- rammelsbergite (NiAs2) (Pnnm), +1.6% biaxial strain in the (001) plane, other dimensions held: PBEsol density of states within about 0.2 eV of the Fermi level 0.417 states/eV per atom, energy relative to the unstrained cell 7.177 meV/atom, mean in-plane stress, positive in tension 4.428 GPa
- W₂MoCrN₄ (P-3m1), ε_[0001] = -2%, uniaxial: vdW-DF-cx (remark: doubtful: the average over energy may be far from the value at the Fermi level itself, and can even change the other way) density of states within about 0.2 eV of the Fermi level 0.453 states/eV per atom
- W₂MoGe₂Si₄ (Cm): r2SCAN+rVV10 density of states within about 0.2 eV of the Fermi level 0.092 states/eV per atom
- PbSi₃C₂Ge₂ (P3m1): GFN1-xTB (tight binding) density of states within about 0.2 eV of the Fermi level 0.210 states/eV per atom
- hcp Sc (P6₃/mmc): PBE density of states within about 0.2 eV of the Fermi level 2.001 states/eV per atom, mean Fermi velocity 2.346 10⁵ m/s
- TlGaSeTe (P4mm), at 4 GPa: PBEsol density of states within about 0.2 eV of the Fermi level 0.406 states/eV per atom, mean Fermi velocity 8.018 10⁵ m/s
- NbTa₂Si₆ (C222): PBE density of states within about 0.2 eV of the Fermi level 0.373 states/eV per atom
- HfMoS₄ (P-6m2): MS2 (remark: doubtful) density of states within about 0.2 eV of the Fermi level 0.109 states/eV per atom
- W₂CoAl₅ (P4/mmm): PW91 density of states within about 0.2 eV of the Fermi level 0.408 states/eV per atom, spin polarisation near the Fermi level -54.49 %, largest spin moment on one atom 1.239 μB
- KSrNb₂O₆ (P4/mmm): PBE density of states within about 0.2 eV of the Fermi level 0.184 states/eV per atom
- SrCu₂O₃ (Cmmm): r2SCAN+SOC density of states within about 0.2 eV of the Fermi level 0.304 states/eV per atom
- Fe3CoPt4 (C2/m), +0.5% uniaxial strain along [001]: PBEsol density of states within about 0.2 eV of the Fermi level 0.654 states/eV per atom, spin polarisation near the Fermi level -40.17 %, largest spin moment on one atom 3.058 μB